c-elemental silicon, substitutional Ga impurity neighboring a substitutional Sn impurity, charge 0, spin 1/2, about C3v symmetry, nucleus: Si with 4 Si at 2.35 to 2.36 Å, 5.97 Å from the atom with the most spin, mean of 3 alike by DFT-HSE06 (remark: probably depends on the cell's size) → spin density integrated over the atom's Voronoi cell 0.030 electrons, PAW-sphere s spin population of the atom 0.001 electrons, atomic p spin population ρ_p (PAW sphere) 0.013 electrons, d-projected spin magnetization within the atom's PAW sphere 0.001 electrons
monoclinic hafnium dioxide (space group P21/c, No. 14), hafnium–oxygen divacancy, charge -3, spin 1/2, on the O site with 3 Hf at a mean 2.08 Å, about C1 symmetry, nucleus: O with 4 Hf at 2.10 to 2.27 Å, 2.1 Å from the atom with the most spin by r²SCAN on HSE06 geometries → spin density integrated over the atom's Voronoi cell 0.014 electrons
diamond (carbon), substitutional Mg impurity, charge 0, spin 1, about C3v symmetry, nucleus: C with 3 C at 1.49 Å and 1 Mg at 1.83 Å, 3.02 Å from the atom with the most spin by r²SCAN on HSE06 geometries → spin density integrated over the atom's Voronoi cell 0.000 electrons
beta-Si3N4 (space group P63/m), As on N's site, charge -1, spin 1/2, on the N site with 3 Si at a mean 1.74 Å, about C1 symmetry, nucleus: Si with 4 N at 1.71 to 1.74 Å, 3.2 Å from the atom with the most spin by DFT-HSE06 (remark: this charge is never the stable one) → spin density integrated over the atom's Voronoi cell 0.034 electrons, PAW-sphere s spin population of the atom 0.012 electrons, atomic p spin population ρ_p (PAW sphere) 0.019 electrons, d-projected spin magnetization within the atom's PAW sphere 0.002 electrons
quartz (silicon(IV) oxide) (space group P3221, No. 154), Si-site Ga, charge 0, spin 1/2, about C1 symmetry, nucleus: Si with 4 O at 1.59 to 1.69 Å, 1.69 Å from the atom with the most spin by DFT-HSE06 (remark: HSE06, which gave the structure, may spread the hole too far) → spin density integrated over the atom's Voronoi cell -0.010 electrons, PAW-sphere s spin population of the atom -0.004 electrons, atomic p spin population ρ_p (PAW sphere) -0.010 electrons, d-projected spin magnetization within the atom's PAW sphere -0.001 electrons
4H-SiC (space group P63mc), Si on C's site next to a vacancy of C, 4H polytype, charge +1, spin 1/2, on the quasi-cubic site of C and the quasi-cubic site of C, about C1 symmetry, nucleus: Si with 3 C at 1.84 to 1.88 Å, with the most spin by DFT-HSE06 → spin density integrated over the atom's Voronoi cell 0.217 electrons, PAW-sphere s spin population of the atom 0.015 electrons, atomic p spin population ρ_p (PAW sphere) 0.070 electrons, d-projected spin magnetization within the atom's PAW sphere 0.006 electrons
hexagonal La2O3 (space group P-3m1), interstitial H next to interstitial O, charge 0, spin 1/2, about Cs symmetry, nucleus: La with 7 O at 2.32 to 2.68 Å, 2.32 Å from the atom with the most spin by DD-PBE0 on HSE06 geometries (remark: this charge is never the stable one) → spin density integrated over the atom's Voronoi cell 0.027 electrons
monoclinic InGaZnO4 (indium gallium zinc oxide) (space group P2/m, No. 10), In-site Hf neighboring a Zn monovacancy, Ga and Zn ordered in rows, charge 0, spin 1/2, on the In site with 6 O at a mean 2.19 Å, about C1 symmetry, nucleus: O with 1 Hf at 2.00 Å and 2 In at 2.11 Å, 3.06 Å from the atom with the most spin by r²SCAN on HSE06 geometries (remark: this charge is never the stable one) → spin density integrated over the atom's Voronoi cell 0.044 electrons
zinc-blende Si0.5Ge0.5, Ge-site B neighboring interstitial H, an ordered alloy, charge -1, spin 1/2, about C3v symmetry, nucleus: Si with 1 H at 1.75 Å and 3 Ge at 2.37 Å, with the most spin by DD-PBE0 on HSE06 geometries (remark: this charge is never the stable one; probably depends on the cell's size) → spin density integrated over the atom's Voronoi cell 0.206 electrons
orthorhombic Si2N2O (disilicon dinitride oxide) (space group Cmc21, No. 36), N-site C neighboring an O monovacancy, charge 0, spin 1/2, about C1 symmetry, nucleus: Si with 3 N at 1.74 to 1.76 Å, 3.9 Å from the atom with the most spin by DD-PBE0 on HSE06 geometries → spin density integrated over the atom's Voronoi cell 0.020 electrons
HfZrO4 (space group Pc), vacancy of Hf next to a vacancy of O, polar orthorhombic phase, Hf and Zr in alternate (001) planes, charge -1, spin 1/2, on the O site with 2 Hf and 1 Zr at a mean 2.11 Å, about C1 symmetry, nucleus: Hf with 8 O at 2.05 to 2.70 Å, 2.7 Å from the atom with the most spin by r²SCAN on HSE06 geometries (remark: this charge is never the stable one) → spin density integrated over the atom's Voronoi cell -0.007 electrons
rutile titanium(IV) oxide (space group P42/mnm, No. 136), Ti-site Fe, charge +1, spin 3/2, about C2v symmetry, nucleus: Fe with 6 O at 1.77 to 2.04 Å, part of the defect and with the most spin by DD-PBE0 on HSE06 geometries (remark: this charge is never the stable one; the ground state is unsure) → spin density integrated over the atom's Voronoi cell 2.542 electrons
α-Al2O3 (space group R-3c), F on O's site, charge 0, spin 1/2, about C2 symmetry, nucleus: F with 2 Al at 1.78 Å, part of the defect, 2.5 Å from the atom with the most spin by DFT-HSE06 (remark: this charge is never the stable one) → spin density integrated over the atom's Voronoi cell 0.167 electrons, PAW-sphere s spin population of the atom 0.020 electrons, atomic p spin population ρ_p (PAW sphere) 0.046 electrons